According to r²SCAN+rVV10, the indium rhodium iodide InRhI6 [C2, #5] has a m*_DOS,h of 4.3 m_0, an effective density of states at the valence band edge at room temperature of 2.2e+20 cm^-3 and an energy separation between the two highest valence bands of 0.14 eV. At the r²SCAN level, the Cu-Ag-Ga compound CuAg4Ga7 [P-3m1, #164] shows an unscreened free-electron (Drude) plasma energy of 7.47 eV, a minimum principal-axis bare plasma energy ħω_p,min of 5.86 eV, a lowest plasmon energy ħω_pl of 12.15 eV, a Q_LSP (−ε′/ε″) at 633 nm of 1.2, a solar-weighted absorptance of an optically thick sample of 17 % and a visible transmittance T_vis at a film thickness of 10 nm of 15 %. According to r²SCAN, layered perovskite K2SrTa2O7 has a principal EFG component Vzz at the K site of 0.141 ×10²¹ V/m², an asymmetry parameter of the electric field gradient at K of 0.00, an absolute value of eQV_zz/h at the potassium nucleus of 0.206 MHz, a highest ν_NQR(K) of 0.103 MHz, a principal EFG component Vzz at the Sr site of 1.06 ×10²¹ V/m² and an asymmetry parameter of the electric field gradient at Sr of 0.00. According to r²SCAN, the barium strontium platinum boride BaSr2Pt7B2 [R-3m, #166] has an absorption cross section per particle volume (C_abs/V) for a small sphere immersed in water, 400 to 700 nm of 21 μm²/μm³ and an absorption cross section per particle volume (C_abs/V) for a small sphere immersed in water, 700 to 1350 nm of 4.3 μm²/μm³. At the r²SCAN level, the Ca-Au-Ga compound Ca2Au3Ga2 [C2/m, #12] shows an atomic volume of 20.9 Å³/atom. At the r²SCAN level, the Cr-Fe-Co compound CrFe2Co [P4/mmm, #123] shows a n(Cr 3d) per atom summed over filled states of 5.0, a mean energy of the filled chromium 3d states measured from the Fermi level of -2.77 eV, a n(Fe 3d) per atom summed over filled states of 6.7, a mean energy of the filled iron 3d states measured from the Fermi level of -2.90 eV, a n(Co 3d) per atom summed over filled states of 7.9 and a mean energy of the filled cobalt 3d states measured from the Fermi level of -2.27 eV. At the HSE level, ZnNiVO(PO4)2 [Pnma, #62] shows a calculated minimum direct band gap of 3.63 eV. At the r²SCAN level, the potassium protactinium neptunium nitride K4Pa3NpN8 [R-3m, #166] shows a neptunium site moment of 1.95 Bohr magnetons. According to r²SCAN shifted to the HSE06 gap, Nb2O2(SO4)3 [Pna2_1, #33] has a refractive index at 589 nm for light polarized along a of 1.79, a refractive index along the b axis at 589 nm of 1.76 and an index of refraction along c at a wavelength of 589 nm of 1.85. According to r²SCAN, the Zn-Ga-Al compound Zn2Ga4Al [R-3m, #166] has an atomic volume of 17.0 Å³/atom. According to r²SCAN+rVV10, NbPdTe5 [Pnma] has an atomic volume of 27.6 Å³/atom. At the r²SCAN level, the Pd-Au-Bi compound Pd6AuBi [Fm-3m, #225] shows a minimum Pd–Au interatomic distance of 2.85 angstrom and a minimum Pd–Bi interatomic distance of 2.85 angstrom. At the r²SCAN level, Y5Si2Bi [I4/mcm, #140] shows a calculated electronic band gap of 0.00 eV. At the r²SCAN level, the zinc plutonium fluoride ZnPu2F8 [C2/m, #12] shows a magnitude of ms(Pu) with SOC of 4.18 Bohr magnetons. According to r²SCAN+rVV10, the yttrium platinum antimonide Y5PtSb2 [Pnma, #62] has an Y 4d partial density of states at the Fermi level per eV per Y atom of 0.57, a Pt 5d partial density of states at the Fermi level per eV per Pt atom of 0.089, a Sb 5s partial density of states at the Fermi level per eV per Sb atom of 0.007 and a Sb 5p partial density of states at the Fermi level per eV per Sb atom of 0.070. According to r²SCAN+U, the francium thallium cerium fluoride Fr2TlCeF6 [Fm-3m, #225] has a valence-band separation Ev1 − Ev2 within the VBM spin channel of 2.73 eV and an absolute VBM↑–VBM↓ separation of 2.69 eV. At the r²SCAN level, Nd3UO6Cl3 [P63/m] shows a minimum U–O interatomic distance of 2.09 angstrom, a minimum Nd–O interatomic distance of 2.41 angstrom and a minimum Nd–Cl interatomic distance of 2.99 angstrom. At the r²SCAN level, the Nb-V-Mn compound NbVMn2 [Pmma, #51] shows a CIE 1976 lightness of 76, an a* coordinate in CIELAB color space of 1, a b* coordinate in CIELAB colour space of -1 and a metric chroma C*ab of 2. According to r²SCAN, the 99Ru Mössbauer spectrum of Ta-W-Ru compound Ta6WRu5 [Immm, #71] has an average Mössbauer isomer shift (IS) referenced to ruthenium metal of -0.02 mm/s. At the r²SCAN level, the calcium platinum germanide Ca2Pt2Ge [Fdd2, #43] shows a n(Pt 5d) per atom summed over filled states of 9.3, a mean energy of the filled platinum 5d states measured from the Fermi level of -3.61 eV, a n(Ge 4s) per atom summed over filled states of 1.6, a mean energy of the filled germanium 4s states measured from the Fermi level of -9.22 eV, a n(Ge 4p) per atom summed over filled states of 3.4 and a mean energy of the filled germanium 4p states measured from the Fermi level of -3.51 eV. At the r²SCAN level, the Sr-Mg compound Sr2Mg17 [R-3m, #166] shows a width of the hyperbolic frequency range of 0.00 eV and an absorptive part ε2 of the interband dielectric function averaged from 800 to 2500 nm of 54. According to r²SCAN+rVV10, Sn2(OH)2Cl6·5H2O [C2/c] has an avg. Bader charge (Sn) of 2.38 e, an avg. Bader charge (O) of -1.26 e, an avg. Bader charge (H) of 0.64 e and an avg. Bader charge (Cl) of -0.61 e. At the r²SCAN+rVV10 level, the mercury cadmium selenide Hg3CdSe4 [Pmn2_1, #31] shows a B/G ratio of 4.20, a longitudinal wave velocity of 3.06 km s⁻¹, a transverse sound velocity of 1.30 km s⁻¹, a mean acoustic wave velocity of 1.47 km s⁻¹, a Debye temperature of 142 K and a minimum lattice thermal conductivity κ_min of 0.33 W m⁻¹ K⁻¹. At the r²SCAN+U level, the manganese aluminum fluoride MnAlF5 [Immm, #71] shows a band gap pressure coefficient of -16.7 meV/GPa, a calculated ∂Eg/∂(ln V) of 1.73 eV, a calculated derivative of the smallest direct gap with respect to ln V of 1.67 eV, a slope of ln(magnetic moment) vs. ln(volume) of 0.04 and a bulk modulus under hydrostatic loading of 103 GPa. At the r²SCAN level, the Mn-Fe-Al compound MnFe4Al3 [P4/mmm, #123] shows a real permittivity ε′ at 633 nm of 1.6 and an imaginary permittivity ε″ at 633 nm of 24. According to r²SCAN, the zinc zirconium nitride ZnZr8N4 [I4/m, #87] has a principal EFG component Vzz at the Zn site of 1.28 ×10²¹ V/m², an asymmetry parameter of the electric field gradient at Zn of 0.00, an absolute value of eQV_zz/h at the zinc nucleus of 3.78 MHz, a highest ν_NQR(Zn) of 1.13 MHz, a principal EFG component Vzz at the N site of -0.54 ×10²¹ V/m² and an asymmetry parameter of the electric field gradient at N of 0.44. At the r²SCAN level, the V-Fe-Co compound V2FeCo [P4/mmm, #123] shows an interband ε2 at 3 eV of 27 and an interband ε2 at 5 eV of 9.6. According to r²SCAN+rVV10, C2H8Cl2CoN4S2 [Cc, #9] has an average atomic basin volume of cobalt from Bader analysis of 12.8 Å³, an average atomic basin volume of carbon from Bader analysis of 6.2 Å³, an average atomic basin volume of nitrogen from Bader analysis of 16.2 Å³, an average atomic basin volume of hydrogen from Bader analysis of 3.2 Å³, an average atomic basin volume of sulfur from Bader analysis of 28.8 Å³ and an average atomic basin volume of chlorine from Bader analysis of 32.4 Å³. At the r²SCAN+rVV10 shifted to the HSE06 gap level, C11H20N2O4 [P-1, #2] shows a long-wavelength refractive index of 1.63, a high-frequency dielectric constant of 2.65, a 589 nm refractive index of 1.64, an optical anisotropy Δn in the long-wavelength limit of 0.035, a refractive-index anisotropy at 589 nm of 0.036 and an Abbe number of 70. According to r²SCAN, IrVO5 [C2/c] has a bulk modulus B0 of 66 GPa. According to r²SCAN+rVV10, Mn2TaSe6 [C2/m] has a principal EFG component Vzz at the Mn site of 1.50 ×10²¹ V/m², an asymmetry parameter of the electric field gradient at Mn of 0.16, an absolute value of eQV_zz/h at the manganese nucleus of 11.9 MHz, a highest ν_NQR(Mn) of 3.56 MHz, a principal EFG component Vzz at the Ta site of 15.5 ×10²¹ V/m² and an asymmetry parameter of the electric field gradient at Ta of 0.40. At the r²SCAN level, Ba4HfN4 [P-1] shows an elastic stiffness constant C45 of -1.0 GPa, an elastic stiffness constant C46 of -0.4 GPa and an elastic stiffness constant C56 of 0.1 GPa.